At the HSE06 hybrid DFT level, CoLi7N4 in P42/nmc, #137 shows a calculated Eg of 1.8 eV.
According to r2SCAN+rVV10, ordered SiSe1.5S0.5 in Cm, #8 has a linear pressure coefficient of Eg of -251 meV/GPa, a calculated hydrostatic deformation potential of the gap (dE_g/dlnV) of 2.92 eV, a calculated change in the smallest direct energy gap per unit volumetric strain of 1.49 eV and a hydrostatic bulk modulus of 11.6 GPa.
At the r2SCAN meta-GGA level, AlGa2Hf2 in Fdd2, #43 shows a Ga quadrupolar coupling magnitude of 28.5 MHz, a highest zero-field quadrupole resonance frequency of the Ga nuclei of 14.9 MHz, a Vzz(Al) of 1.00 ×10²¹ V/m², a η of the EFG at Al of 0.64, an Al quadrupolar coupling magnitude of 3.55 MHz and a highest zero-field quadrupole resonance frequency of the Al nuclei of 0.998 MHz.
According to r2SCAN meta-GGA, BaNiZn3 in Pm-3m has a R(450 nm) of 58 %, a R(550 nm) of 55 %, a R(633 nm) of 47 % and a R(650 nm) of 45 %.
At the r2SCAN+rVV10 level, MnRa2As2 in Ibam, #72 shows a splitting between the top valence band and the next same-spin band of 0.01 eV.
According to r2SCAN meta-GGA, Al9Pt2Y in I41/amd, #141 has a CIELAB lightness L* of 85, an a* of 0.00, a CIELAB yellow-blue coordinate b* of 1 and a CIELAB chroma of 1.
According to r2SCAN meta-GGA, GaNi5Sc12 in Immm, #71 has a hyperbolic bandwidth of 0.00 eV and a mean interband ε″ (800–2500 nm) of 38.
At the r2SCAN meta-GGA level, PdAuSe2 in R-3m shows a mean interband ε″ (800–2500 nm) of 10.
At the r2SCAN meta-GGA level, CuBaAsF in P4/nmm, #129 shows a hyperbolic bandwidth of 1.13 eV and a mean interband ε″ (800–2500 nm) of 0.62.
At the r2SCAN meta-GGA level, PdKCl2F in P4/mmm, #123 shows an electron band mass of 0.88 mₑ.
According to r2SCAN+rVV10, HgK4Sb2 in R-3m, #166 has an average volume per atom of 43 Å^3/atom.
According to r2SCAN meta-GGA, the 119Sn Mössbauer spectrum of Rh6SnSb in Fm-3m has an isomeric shift of Sn referred to CaSnO3 or SnO2 of 1.31 mm/s and a tin quadrupole splitting Δ of 0.00 mm/s.
At the r2SCAN+U+rVV10 level, CrCs2Cl4 in Cmce, #64 shows an energy above the hull (EAH) of 0.0 meV/atom and a mass density of 3.49 g/cc.
According to r2SCAN+rVV10, C7H7Cl2CuNO in P-1, #2 has a calculated Eg of 1.5 eV.
According to r2SCAN meta-GGA, weberite-type TaLa3O7 has a bulk modulus K of 149 GPa.
According to HSE06 hybrid DFT, K3MoO(SH)S3 in Pmn21 has a calculated Eg of 2.8 eV.
According to r2SCAN meta-GGA, NbNiCu in P6/mmm has an interband contribution to ε2 at 0.5 eV of 64, an interband contribution to ε2 at 0.75 eV of 35, an interband contribution to ε2 at 1 eV of 26, an interband contribution to ε2 at 1.25 eV of 31, an interband contribution to ε2 at 1.5 eV of 32 and an interband contribution to ε2 at 2 eV of 31.
According to r2SCAN meta-GGA, Pt6Ni2W in C2/m, #12 has a R(450 nm) of 67 %, a R(550 nm) of 69 %, a R(633 nm) of 69 % and a R(650 nm) of 69 %.
According to r2SCAN meta-GGA, AlSiAs3 in Pnma, #62 has a me* (DOS) of 0.44 mₑ, an effective conduction band density of states (300 K) of 7.4e+18 per cm³, an energy difference between the first and second conduction bands of 0.00 eV, a hole effective mass of 0.36 mₑ, a density of states effective mass of holes of 0.69 mₑ and an effective valence band density of states (300 K) of 1.4e+19 per cm³.
According to r2SCAN meta-GGA, Mo3NaS3 in P63/m, #176 has a R(450 nm) of 46 %, a R(550 nm) of 38 %, a R(633 nm) of 36 % and a R(650 nm) of 37 %.
According to r2SCAN+rVV10, YB in R-3m, #166 has an unscreened Drude plasma energy of 4.12 eV, a minimum unscreened ħω_p over polarizations of 3.31 eV, a lowest bulk plasmon energy of 15.54 eV, a localized surface plasmon resonance quality factor −ε1/ε2 at 633 nm of 0.22, a solar energy absorption of an opaque layer of 49 % and a visible transmittance T_vis at a film thickness of 10 nm of 46 %.
At the r2SCAN meta-GGA level, SnAu4Sr5 in P4/mmm, #123 shows a maximum ρλ over the transport axes of 35.7 ×10⁻¹⁶ Ω m².
According to HSE06 hybrid DFT, Sr2SnSbAs in P21/m has a calculated Eg of 0.7 eV.
At the r2SCAN meta-GGA level, ScPt2In in Cmcm shows an interband contribution to ε2 at 0.5 eV of 47, an interband contribution to ε2 at 0.75 eV of 49, an interband contribution to ε2 at 1 eV of 53, an interband contribution to ε2 at 1.25 eV of 32, an interband contribution to ε2 at 1.5 eV of 21 and an interband contribution to ε2 at 2 eV of 11.
According to r2SCAN+rVV10, Bi3Y6As2Te in C2/m, #12 has a Vzz(As) of -1.47 ×10²¹ V/m², a η of the EFG at As of 0.46, an As quadrupolar coupling magnitude of 11.1 MHz, a highest zero-field quadrupole resonance frequency of the As nuclei of 5.74 MHz, a Vzz(Te) of -3.79 ×10²¹ V/m² and a η of the EFG at Te of 0.70.
According to r2SCAN+rVV10, Cd3CaCl8 in R-3m, #166 has an electron band mass of 0.41 mₑ.
According to r2SCAN meta-GGA, PtTa3N in Cmcm, #63 has an interband contribution to ε2 at 3 eV of 17 and an interband contribution to ε2 at 5 eV of 11.
According to r2SCAN meta-GGA, ordered Ba0.25Sr0.75TiO3 in I4mm, #107 has an energy separation between the two highest valence bands of 0.03 eV.
At the r2SCAN meta-GGA level, Ag5PdCa6 in Cmmm, #65 shows an interband contribution to ε2 at 0.5 eV of 6.8, an interband contribution to ε2 at 0.75 eV of 5.1, an interband contribution to ε2 at 1 eV of 7.4, an interband contribution to ε2 at 1.25 eV of 10, an interband contribution to ε2 at 1.5 eV of 15 and an interband contribution to ε2 at 2 eV of 6.4.
According to HSE06 hybrid DFT, MnMgNaBr5 in C2/c, #15 has a calculated lowest direct bandgap of 4.70 eV.
At the HSE06 hybrid DFT level, C14H14N2O4S in P-1 shows a calculated Eg of 2.8 eV.
According to r2SCAN shifted to the HSE06 gap, NaAlMo2O8 in P-3m1 has an ordinary index no at 589 nm (E ⊥ c) of 1.95 and a refractive index nc at 589 nm of 1.99.